At the r2SCAN level, a C interstitial in 4H-CSi in P6₃mc (4H polytype, charge 0, Cs symmetry, local vibrational mode: the 4th highest of 4, in a phonon gap) (remark: the ground state's spin is unsure) shows a fraction of the mode's kinetic energy localized on the defect's C atom of 0.17, an E_kin(atom)/E_kin(mode) for one C at 1.36 Å from the defect C of 0.15, a fraction of the mode's kinetic energy on a Si atom 1.77 Å from the defect's C atom (larger fraction of 2 such atoms) of 0.13, a lesser of the fractional contributions to the mode kinetic energy from the 2 Si neighbours 1.77 Å away from the C of the defect of 0.13, a modal KE fraction (nearby Si, higher value of 2) of 0.10 and a fractional contribution of a nearby silicon atom to the kinetic energy of the mode (lesser of 2 such contributions) of 0.09. At the r2SCAN level, F in an interstitial position neighboring H in an interstitial position in low quartz (O₂Si) (charge 0, C1 symmetry, local vibrational mode: the 3rd highest of 3, mostly of atoms other than the defect's H and F, in a phonon gap) shows a squared amplitude of the normalised mass-weighted eigenvector on one O atom at a distance of 0.97 Å from the defect H of 0.38, a fraction of the mode's kinetic energy on a nearby Si atom of 0.30, a mode KE fraction on one Si (1.60 Å from defect F) of 0.11 and a fraction of the mode's kinetic energy localized on the defect's F atom of 0.07. According to r2SCAN, C in an interstitial position neighboring N in an interstitial position in Si (charge -1, Cs symmetry, local vibrational mode: the 2nd highest of 6) has a fraction of the mode's kinetic energy localized on the defect's N atom of 0.74, a fraction of the mode's kinetic energy localized on the defect's C atom of 0.09, a mode KE fraction on one Si (1.71 Å from defect N) of 0.09, a mode KE fraction on one Si (1.74 Å from defect N) of 0.04, a mode KE fraction on one Si (1.77 Å from defect N) of 0.03 and an angle between ⟨111⟩ and the displacement of the defect N atom of 12 degrees. At the r2SCAN level, Si on Hf's site next to interstitial H in HfO2 in Pca21 (charge -1, C1 symmetry, local vibrational mode: the 6th highest of 6, mainly a stretch of O-Si) (remark: may lie within the host's longitudinal optical band) shows a squared amplitude of the normalised mass-weighted eigenvector on one O atom at a distance of 1.67 Å from the defect Si of 0.49, a fraction of the mode's kinetic energy localized on the defect's Si atom of 0.31, a fraction of the mode's kinetic energy localized on the defect's H atom of 0.04 and a squared amplitude of the normalised mass-weighted eigenvector on one O atom at a distance of 1.66 Å from the defect Si of 0.03.